C13H15N3O2 (space group P21/m) / r2SCAN+rVV10 / electron density of states mass: 5.5 m_e / effective density of conduction states at 300 K: 3.2e+20 per cm³ / distance to the next conduction band: 0.60 eV / hole mass: 21 m_e / hole density of states mass: 12 m_e / effective density of valence states at 300 K: 1e+21 per cm³
CsMnBr2Cl (space group P4/mmm) / r2SCAN+U+rVV10 / electron density of states mass: 0.32 m_e / effective density of conduction states at 300 K: 4.5e+18 per cm³ / distance to the next conduction band of its spin: 0.57 eV / hole mass: 1.3 m_e / hole density of states mass: 6.4 m_e / effective density of valence states at 300 K: 4.1e+20 per cm³
pyrite-type ruthenium diselenide / r²SCAN / electron density of states mass: 0.33 m_e / effective density of conduction states at 300 K: 4.7e+18 per cm³ / distance to the next conduction band: 1.44 eV / hole mass: 1.9 m_e / hole density of states mass: 5.6 m_e / effective density of valence states at 300 K: 3.4e+20 per cm³
NbB5O10 (space group P2_1/c) / r²SCAN / electron density of states mass: 8.8 m_e / effective density of conduction states at 300 K: 6.5e+20 per cm³ / distance to the next conduction band: 0.00 eV / hole mass: 23 m_e / hole density of states mass: 13 m_e / effective density of valence states at 300 K: 1.2e+21 per cm³
Li3CrF6 (space group Pna21) / HSE / electron density of states mass: 29 m_e / effective density of conduction states at 300 K: 4e+21 per cm³ / hole mass: 27 m_e / hole mass in the lightest direction: 17 m_e / hole density of states mass: 19 m_e / effective density of valence states at 300 K: 2e+21 per cm³
Cs2TlSbBr6 (space group P2_1/c) / r2SCAN+rVV10 / electron density of states mass: 0.57 m_e / effective density of conduction states at 300 K: 1.1e+19 per cm³ / distance to the next conduction band: 0.01 eV / hole mass: 0.23 m_e / hole density of states mass: 0.22 m_e / effective density of valence states at 300 K: 2.6e+18 per cm³
Tl3Bi2ScTe6 (space group C2/m) / r2SCAN+rVV10 / electron density of states mass: 1.0 m_e / effective density of conduction states at 300 K: 2.7e+19 per cm³ / distance to the next conduction band: 0.07 eV / hole mass: 0.56 m_e / hole density of states mass: 0.91 m_e / effective density of valence states at 300 K: 2.2e+19 per cm³
strontium pyrosulfate (space group P-1) / r²SCAN / electron density of states mass: 0.64 m_e / effective density of conduction states at 300 K: 1.3e+19 per cm³ / distance to the next conduction band: 1.01 eV / hole mass: 27 m_e / hole density of states mass: 19 m_e / effective density of valence states at 300 K: 2.1e+21 per cm³
Pb3(AsO4)2 (space group P21/c) / r²SCAN / electron density of states mass: 7.0 m_e / effective density of conduction states at 300 K: 4.6e+20 per cm³ / distance to the next conduction band: 0.00 eV / hole mass: 2.5 m_e / hole density of states mass: 5.8 m_e / effective density of valence states at 300 K: 3.5e+20 per cm³
K2BrClF8 (space group Immm) / r²SCAN / electron density of states mass: 4.4 m_e / effective density of conduction states at 300 K: 2.3e+20 per cm³ / distance to the next conduction band: 0.02 eV / hole mass: 4.6 m_e / hole density of states mass: 5.3 m_e / effective density of valence states at 300 K: 3.1e+20 per cm³
KRhF6 (space group R-3) / r²SCAN / electron density of states mass: 21 m_e / effective density of conduction states at 300 K: 2.5e+21 per cm³ / distance to the next conduction band of its spin: 0.00 eV / hole density of states mass: 29 m_e / effective density of valence states at 300 K: 3.9e+21 per cm³ / distance to the next valence band of its spin: 0.52 eV
KCoIrS3 (space group P2_1/m) / r²SCAN / electron density of states mass: 9.4 m_e / effective density of conduction states at 300 K: 7.2e+20 per cm³ / distance to the next conduction band of its spin: 0.19 eV / hole mass: 5.5 m_e / hole density of states mass: 6.9 m_e / effective density of valence states at 300 K: 4.6e+20 per cm³
BaCu2(AsO4)2 (space group P2_1/c) / r²SCAN / electron density of states mass: 10 m_e / effective density of conduction states at 300 K: 8.5e+20 per cm³ / distance to the next conduction band of its spin: 0.00 eV / hole mass: 9.6 m_e / hole density of states mass: 11 m_e / effective density of valence states at 300 K: 8.9e+20 per cm³
Ac2FeRhO6 (space group P2_1/c) / r2SCAN+U / electron density of states mass: 3.3 m_e / effective density of conduction states at 300 K: 1.5e+20 per cm³ / distance to the next conduction band of its spin: 0.00 eV / hole mass: 3.5 m_e / hole density of states mass: 5.6 m_e / effective density of valence states at 300 K: 3.3e+20 per cm³
Ba2PaAmO6 (space group R-3m) / r²SCAN / electron density of states mass: 6.1 m_e / effective density of conduction states at 300 K: 3.8e+20 per cm³ / distance to the next conduction band of its spin: 0.70 eV / hole mass: 18 m_e / hole density of states mass: 26 m_e / effective density of valence states at 300 K: 3.4e+21 per cm³
Cs2NaFeH6 (space group P-3m1) / r²SCAN / electron density of states mass: 8.1 m_e / effective density of conduction states at 300 K: 5.8e+20 per cm³ / distance to the next conduction band of its spin: 0.44 eV / hole density of states mass: 22 m_e / effective density of valence states at 300 K: 2.6e+21 per cm³ / distance to the next valence band of its spin: 0.10 eV
PbCrO(BO3) (space group Pnma) / r2SCAN+U / electron density of states mass: 2.7 m_e / effective density of conduction states at 300 K: 1.1e+20 per cm³ / distance to the next conduction band of its spin: 0.42 eV / hole mass: 3.0 m_e / hole density of states mass: 3.0 m_e / effective density of valence states at 300 K: 1.3e+20 per cm³
Ru2O5 (space group C2/m) / r²SCAN / electron density of states mass: 6.7 m_e / effective density of conduction states at 300 K: 4.3e+20 per cm³ / distance to the next conduction band of its spin: 0.42 eV / hole mass: 1.5 m_e / hole density of states mass: 3.7 m_e / effective density of valence states at 300 K: 1.8e+20 per cm³
BiAlO3 (space group Pmc2_1) / r²SCAN / electron density of states mass: 0.57 m_e / effective density of conduction states at 300 K: 1.1e+19 per cm³ / distance to the next conduction band: 0.00 eV / hole mass: 0.80 m_e / hole density of states mass: 0.78 m_e / effective density of valence states at 300 K: 1.7e+19 per cm³
Ba4LaRu3O12 (space group Cm) / r²SCAN / electron density of states mass: 8.5 m_e / effective density of conduction states at 300 K: 6.3e+20 per cm³ / distance to the next conduction band of its spin: 0.01 eV / hole mass: 26 m_e / hole density of states mass: 10 m_e / effective density of valence states at 300 K: 8.5e+20 per cm³
RbLiPbCl4 (space group P2_1/m) / r2SCAN+rVV10 / electron density of states mass: 3.3 m_e / effective density of conduction states at 300 K: 1.5e+20 per cm³ / distance to the next conduction band: 0.01 eV / hole mass: 2.8 m_e / hole density of states mass: 4.6 m_e / effective density of valence states at 300 K: 2.4e+20 per cm³
RbPd2S3 (space group R-3m) / r²SCAN / electron density of states mass: 1.2 m_e / effective density of conduction states at 300 K: 3.4e+19 per cm³ / distance to the next conduction band: 0.46 eV / hole mass: 3.0 m_e / hole density of states mass: 9.6 m_e / effective density of valence states at 300 K: 7.5e+20 per cm³
Na2PdS2 (space group Cmc21) / r²SCAN / electron density of states mass: 2.4 m_e / effective density of conduction states at 300 K: 9.5e+19 per cm³ / distance to the next conduction band: 0.17 eV / hole mass: 2.2 m_e / hole density of states mass: 2.7 m_e / effective density of valence states at 300 K: 1.1e+20 per cm³
Sr5ZrTi4O15 (space group R-3m) / r²SCAN / electron density of states mass: 1.9 m_e / effective density of conduction states at 300 K: 6.5e+19 per cm³ / distance to the next conduction band: 0.00 eV / hole mass: 2.1 m_e / hole density of states mass: 4.3 m_e / effective density of valence states at 300 K: 2.3e+20 per cm³